First-principles data

Q: What does DFT (PBEsol) give for the band of the antisymmetric Hf-Cl stretch of Cl bonded to Hf (one mode per cell) at the reacting site after the step S-H* + HfCl4 → S-HfCl3* + HCl on Ge(100)-(2×1) surface made up of H–Ge–Ge–SH dimers with all SH groups on one side of the row (1.3 nm² cell) (remark: not checked against measurements; the product may have lower forms; rough, from few k-points)?
A: The total in-plane IR intensity per cell (both components added) is 190 km/mol.

Q: What does r²SCAN + transition-state theory with r²SCAN vibrations give for interstitial Lu in LuSi (Cmcm) (remark: this method missed its lab check on diffusion in compounds; its lowest form is Lu on Si's site plus Si interstitial)?
A: The lg D of the migrating defect in the [100] direction (a axis), D in cm² s⁻¹, 300 °C is -11.8.

Q: What does hybrid DFT (HSE06) give for F on O's site next to Ta on Hf's site in HfZrO4 (Pc) (an ordered alloy, in its lowest form at each charge) (remark: not checked against measurements)?
A: The ΔV_rel (q = -2, E_F = E_V) is 3.6 Å³, the relaxation volume (charge state -2, electron reservoir at the CBM) is 0.1 Å³, the formation energy shift per percent of tensile biaxial (001) strain, q = -2, at E_F = E_V is 5 meV/% and the strain derivative of the defect formation energy under uniaxial tension along [100], charge state -2, Fermi level at the VBM is 71 meV/%.

Q: What does HSE06 on r²SCAN geometries give for GaAs (F-43m) with Ca replacing 3.12% of the Ga atoms (6.9×10²⁰ cm⁻³) (periodic array of neutral dopants, at the undoped r2SCAN lattice, no spin-orbit coupling) (remark: not checked against measurements)?
A: The band velocity at E_F normalised to the undoped value after correction for band folding by the dopant array is 0.77, the spectral weight of the unfolded band at the Fermi surface is 73 %, the projection of the band onto Ca atoms at the Fermi surface is 3.4 % and the percentage contribution of the replaced atom to the undoped band at the Fermi level is 0.9 %.

Q: What does r²SCAN+rVV10//rev-vdW-DF2 give for H2O on Ir(111) precovered with C5HF6O2 (hfac) at 1.9 per nm² (1.61 nm² cell, hfac: hexafluoroacetylacetonate) (remark: the same calculation in rev-vdW-DF2 missed its lab check on clean surfaces; the layer rearranges into a higher form than its reference, and a lower one may exist)?
A: The surface binding energy of the adsorbate, E_b (negative if bound) is -1.19 eV.

Task: estimate the hybrid DFT (HSE06) result for a F_{i} center in InAl3As4 (P-43m) (an ordered alloy) (remark: a lower state may be missing; this method missed its lab check).
Answer: highest stable charge state 1 e and lowest stable charge state -1 e

Q: What does rev-vdW-DF2//r²SCAN+rVV10 give for the etch step *YF2 + HF(g) → *YF2-F + H (on 1 O) (HF splitting its H-F bond) on bixbyite Y2O3(111) with a fluorinated surface holding 9.3 F per nm² (at a site with one Y that starts bonded to O at 2.20, O at 2.22, O at 2.28, O at 2.33, F at 2.29 and F at 2.38 Å, 1.94 nm² cell) (remark: not checked against measurements; the surface has many forms, and lower ones may exist)?
A: The reactant adsorption energy (negative if bound) is -0.78 eV and the energy of reaction (infinitely separated reactants to product) is -1.43 eV.

Task: estimate the DFT (r2SCAN) result for vacancy-assisted iridium migration in HfC (Fm-3m) (on C's site, paired with a vacancy of C) (remark: not checked against measurements).
Answer: E_b(solute–vacancy), with E_b > 0 for attraction 0.35 eV

Task: estimate the PBEsol with a finer k-mesh on r²SCAN+rVV10 geometries result for a short-circuited RhAl(001)/Ga0.67Sc0.33N(0001)/RhAl(001) capacitor with a wurtzite film and Al-terminated electrodes (8 cation planes thick, ordered alloy with zigzag chains of the rarer cation, CsCl-type RhAl strained to fit the film, abrupt single-domain model) (remark: the same calculation in HSE06 missed its lab check).
Answer: Φ_n (P pointing away from the interface) 0.47 eV, n-type SBH (polarization into the interface) 1.63 eV, p-type Schottky barrier with polarisation pointing away from the interface 2.58 eV and hole SBH at the interface on the head side of the polarization vector 1.43 eV

Q: What does optB88-vdW//rev-vdW-DF2 give for the reaction CH3OH* → CH3* + OH* on Mo(110) precovered with 1.8 CH2CHCHCH2 per nm² (1.12 nm² cell) (remark: not checked against measurements; the layer has a lower arrangement that the search missed)?
A: The energy of reaction with all species adsorbed separately is -1.86 eV.

Task: estimate the DD-PBE0 on HSE06 geometries result for a Pt_{Ga} center in cubic GaAs (charge 0, spin 3/2, about Td symmetry, nucleus: Ga with 4 As at 2.45 to 2.46 Å, 8.01 Å from the atom with the most spin, mean of 12 alike) (remark: the ground state is unsure; the isotropic part lacks core polarization).
Answer: A_iso(⁶⁹Ga) 6.18 MHz and anisotropic part (A∥ − a_iso)/2 of the ⁶⁹Ga hyperfine interaction 0.63 MHz

Q: What does r²SCAN on r²SCAN+rVV10 geometries give for a surface O atom (bonded to H, and to Si of the adsorbate; donating an H bond to O; 0.2 Å above the adsorbate-free surface's top heavy atom) beside reacted SiHMe3 (split into C3H10OSi (with OH from the slab, with no bond to the surface) and H (on Si)) on Si0.5Ge0.5(100) surface with OH bound to the Si atom and H to the Ge atom of each dimer, on alternating sides of the row (coverage 0.82 per nm²) (remark: one random arrangement of the alloy; other products may be lower)?
A: The Bader charge on O in the ground state is -1.52 e and the Bader charge on O in the core-hole state, including the charge of the hole is -1.06 e.